First-principles data

Crystal & Symmetry & System & Functional & Result \\
\hline
tetragonal CsZr$_6$Te$_2$ (cesium zirconium telluride) & I4/mmm, tetragonal & - & r2SCAN+rVV10 & volume 26.3 Å³/atom \\
orthorhombic CoRuSiP & Pmn2$_1$, orthorhombic & (101) slab, slab: large & DFT-r2SCAN & adsorption energy of H2O by r2SCAN -0.56 eV; adsorption energy of NH3 by r2SCAN -1.02 eV; adsorption energy of H2O less that of NH3 by r2SCAN 0.46 eV \\
tetragonal VO(HCO$_2$)$_2$ & P42$_1$2, tetragonal & - & r2SCAN+U+rVV10 & density 2.08 g/cm³; energy above competing phases 140 meV/atom \\
monoclinic InZrF$_7$ (indium zirconium fluoride) & P2$_1$/c, monoclinic & - & DFT-r2SCAN & shear modulus 41 GPa; Young's modulus 99 GPa \\